DFT results

YTaN2 (space group R-3m, #166)
functional: DFT-r2SCAN
formation energy from the elements: -1.6 eV atom⁻¹